Computed values

polar Pca2₁ phase of ZrO2 with 12.5 cat.% Ti, Zr28Ti4O64 SQS (one configuration), (111) film, in-plane strain 0% biaxial, single domain, long axis labelled 1, polarization axis labelled 3 with its sense taken from the fluorite parent; DFT (LDA) (remark: not checked against measurements); elastic stiffness C11: 359 GPa; elastic stiffness C22: 382 GPa; elastic stiffness C33: 362 GPa; elastic stiffness C23: 122 GPa; elastic stiffness C13: 102 GPa; elastic stiffness C12: 143 GPa
polar orthorhombic (Pca21) ZrO2 with Al on 6.25% of the cation sites and compensating vacancies on 1.56% of the O sites, (001) film at -3% biaxial strain, one quasi-random Zr30Al2O63 cell, single domain, axis 1 the long one and 3 along the polarization as counted from fluorite; DFT-PBEsol (remark: not checked against measurements); elastic stiffness C11: 412 GPa; elastic stiffness C22: 390 GPa; elastic stiffness C33: 423 GPa; elastic stiffness C23: 159 GPa; elastic stiffness C13: 134 GPa; elastic stiffness C12: 201 GPa
Mg/Ge co-substituted wurtzite AlN with cation-site fractions of 4.17% Mg and 4.17% Ge, fully relaxed, single Al44Mg2Ge2N48 SQS, single domain; DFT (LDA) (remark: not checked against measurements); elastic stiffness C11: 385 GPa; elastic stiffness C12: 141 GPa; elastic stiffness C13: 110 GPa; elastic stiffness C33: 362 GPa; elastic stiffness C44: 112 GPa
cation-codoped polar orthorhombic HfO2 containing Gd (6.25% of cation sites) and Ta (6.25% of cation sites), 0 GPa, Hf28Gd2Ta2O64 quasirandom supercell, single configuration, single domain, 1-axis on the long axis, 3-axis on the polarization vector as defined from cubic fluorite; DFT-PBEsol (remark: not checked against measurements); elastic stiffness C11: 375 GPa; elastic stiffness C22: 389 GPa; elastic stiffness C33: 376 GPa; elastic stiffness C23: 130 GPa; elastic stiffness C13: 116 GPa; elastic stiffness C12: 149 GPa
polar orthorhombic (Pca21) HfO2 with Sc on 6.25% of the cation sites and compensating vacancies on 1.56% of the O sites, Hf30Sc2O63 SQS (one configuration), (001) film, in-plane strain +1% biaxial, single domain, long axis labelled 1, polarization axis labelled 3 with its sense taken from the fluorite parent; DFT-PBEsol (remark: not checked against measurements); elastic stiffness C11: 332 GPa; elastic stiffness C22: 375 GPa; elastic stiffness C33: 369 GPa; elastic stiffness C23: 120 GPa; elastic stiffness C13: 101 GPa; elastic stiffness C12: 121 GPa
gadolinium-doped wurtzite GaN (4.17% of cation sites), fully relaxed, single Ga46Gd2N48 SQS, single domain; DFT (LDA) (remark: not checked against measurements); elastic stiffness C11: 342 GPa; elastic stiffness C12: 137 GPa; elastic stiffness C13: 107 GPa; elastic stiffness C33: 372 GPa; elastic stiffness C44: 89 GPa
lanthanum-doped wurtzite GaN (8.33% of cation sites), (0001) film, -1% epitaxial strain, one Ga44La4N48 SQS supercell, single-domain state; r2SCAN+rVV10 (remark: not checked against measurements); elastic stiffness C11: 317 GPa; elastic stiffness C12: 145 GPa; elastic stiffness C13: 110 GPa; elastic stiffness C33: 351 GPa; elastic stiffness C44: 77 GPa
Mg/Zr co-substituted wurtzite GaN with cation-site fractions of 16.7% Mg and 16.7% Zr, fully relaxed, single Ga32Mg8Zr8N48 SQS, single domain; DFT-r2SCAN (remark: not checked against measurements); elastic stiffness C11: 280 GPa; elastic stiffness C12: 128 GPa; elastic stiffness C13: 108 GPa; elastic stiffness C33: 246 GPa; elastic stiffness C44: 78 GPa
wurtzite AlN with Ca on 25% of the cation sites and Ti on 25% of the cation sites, stress-free, one quasi-random Al24Ca12Ti12N48 cell, single domain; DFT (LDA) (remark: not checked against measurements); elastic stiffness C11: 248 GPa; elastic stiffness C12: 139 GPa; elastic stiffness C13: 122 GPa; elastic stiffness C33: 181 GPa; elastic stiffness C44: 76 GPa
polar Pca2₁ phase of Hf0.25Zr0.75O2 with 3.12 cat.% Ge, 0 GPa, Zr24Hf7GeO64 quasirandom supercell, single configuration, single domain, 1-axis on the long axis, 3-axis on the polarization vector as defined from cubic fluorite; DFT-PBEsol (remark: not checked against measurements); elastic stiffness C11: 343 GPa; elastic stiffness C22: 374 GPa; elastic stiffness C33: 371 GPa; elastic stiffness C23: 127 GPa; elastic stiffness C13: 107 GPa; elastic stiffness C12: 135 GPa
yttrium-doped wurtzite AlN (8.33% of cation sites), (0001) film, -1% epitaxial strain, one Al44Y4N48 SQS supercell, single-domain state; r2SCAN+rVV10 (remark: not checked against measurements); elastic stiffness C11: 372 GPa; elastic stiffness C12: 154 GPa; elastic stiffness C13: 119 GPa; elastic stiffness C33: 351 GPa; elastic stiffness C44: 104 GPa
polar Pca2₁ phase of Hf0.5Zr0.5O2 with 3.12 cat.% Te, 0 GPa, Zr16Hf15TeO64 quasirandom supercell, single configuration, single domain, 1-axis on the long axis, 3-axis on the polarization vector as defined from cubic fluorite; DFT-r2SCAN (remark: not checked against measurements); elastic stiffness C11: 361 GPa; elastic stiffness C22: 389 GPa; elastic stiffness C33: 382 GPa; elastic stiffness C23: 126 GPa; elastic stiffness C13: 106 GPa; elastic stiffness C12: 140 GPa
wurtzite ZnO with Na on 4.17% of the cation sites and compensating vacancies on 2.08% of the O sites, stress-free, one quasi-random Zn46Na2O47 cell, single domain; r2SCAN+rVV10 (remark: not checked against measurements); elastic stiffness C11: 192 GPa; elastic stiffness C12: 122 GPa; elastic stiffness C13: 107 GPa; elastic stiffness C33: 194 GPa; elastic stiffness C44: 33 GPa
polar orthorhombic (Pca21) Hf0.5Zr0.5O2 with Y on 3.12% of the cation sites, Gd on 3.12% of the cation sites and compensating vacancies on 1.56% of the O sites, stress-free, one quasi-random Hf15Zr15YGdO63 cell, single domain, axis 1 the long one and 3 along the polarization as counted from fluorite; DFT (LDA) (remark: not checked against measurements); elastic stiffness C11: 394 GPa; elastic stiffness C22: 386 GPa; elastic stiffness C33: 375 GPa; elastic stiffness C23: 132 GPa; elastic stiffness C13: 131 GPa; elastic stiffness C12: 164 GPa
boron-doped wurtzite AlN (16.7% of cation sites), fully relaxed, single Al40B8N48 SQS, single domain; DFT-PBEsol (remark: not checked against measurements); elastic stiffness C11: 411 GPa; elastic stiffness C12: 144 GPa; elastic stiffness C13: 118 GPa; elastic stiffness C33: 380 GPa; elastic stiffness C44: 123 GPa
cation-codoped polar orthorhombic HfO2 containing La (6.25% of cation sites) and Nb (6.25% of cation sites), Hf28La2Nb2O64 SQS (one configuration), (001) film, in-plane strain 0% biaxial, single domain, long axis labelled 1, polarization axis labelled 3 with its sense taken from the fluorite parent; DFT-r2SCAN (remark: not checked against measurements); elastic stiffness C11: 332 GPa; elastic stiffness C22: 393 GPa; elastic stiffness C33: 382 GPa; elastic stiffness C23: 132 GPa; elastic stiffness C13: 99 GPa; elastic stiffness C12: 131 GPa